{"formula": "Cl at the (11-21)[1-100] symmetric tilt grain boundary in hcp Ru", "case": "most stable site, one solute atom per 0.84 nm²", "xc": "DFT-r2SCAN", "nearest Ru neighbour distance from the Cl solute [Å]": 2.32, "net Bader charge of the Cl solute [e]": -0.51, "V_Voronoi of the Cl solute [Å^3]": 14.0}
{"formula": "Cl substituting for Ru at the Σ7 (321)[-111] symmetric tilt grain boundary in CsCl-type RuAl", "case": "most stable site, one solute atom per 1.00 nm²", "xc": "DFT-r2SCAN", "nearest Ru neighbour distance from the Cl solute [Å]": 2.40, "nearest Al neighbour distance from the Cl solute [Å]": 2.53, "net Bader charge of the Cl solute [e]": -0.87, "V_Voronoi of the Cl solute [Å^3]": 16.9}
{"formula": "Cl at the coincidence interface of Ru(0001) with Al-terminated α-Al2O3(0001)", "case": "lowest-energy site, one solute atom per 0.76 nm², 3:1 surface unit cell match, twist angle 30°, Al2O3 strain -1.6% and -1.6%", "xc": "DFT-r2SCAN", "remark": "an idealized interface, with no sites tried inside the Al2O3; a lower structure may exist", "nearest Ru neighbour distance from the Cl solute [Å]": 2.40, "nearest O neighbour distance from the Cl solute [Å]": 2.63, "nearest Al neighbour distance from the Cl solute [Å]": 2.80, "net Bader charge of the Cl solute [e]": -0.52, "Hirshfeld magnetic moment of the Cl solute [μB]": 0.00, "V_Voronoi of the Cl solute [Å^3]": 14.1}
{"formula": "Cl substituting for Al at the coincidence interface of RuAl(110) with Ta-terminated WC-type TaN(0001)", "case": "most stable site, one solute atom per 1.51 nm², matched at 6:10 surface cells, rotated by 24.7°, TaN strained by 1.6% and -0.5%", "xc": "DFT-r2SCAN", "remark": "an idealized interface, with no sites tried inside the TaN", "nearest Ru neighbour distance from the Cl solute [Å]": 2.28, "nearest Ta neighbour distance from the Cl solute [Å]": 2.55, "nearest Al neighbour distance from the Cl solute [Å]": 2.77, "net Bader charge of the Cl solute [e]": -0.68, "V_Voronoi of the Cl solute [Å^3]": 13.4}